{"compound": "TiTaW2", "space_group": "P4mm", "method": "PET-OMat-S (machine-learned potential)", "shear modulus (Hill average) [GPa]": 57.73, "Young's modulus (Hill average) [GPa]": 157.8, "elastic constant C11 [GPa]": 300.1, "elastic constant C12 [GPa]": 162.7, "elastic constant C13 [GPa]": 155.3, "elastic constant C33 [GPa]": 243.4}
{"compound": "hexagonal lithium phosphide", "method": "r²SCAN", "remark": "doubtful", "lattice constant a [Å]": 4.214, "mean distance to the nearest neighbour [Å]": 2.463, "experimental value": "a = 4.26, c = 7.58 Å (Na3As type)"}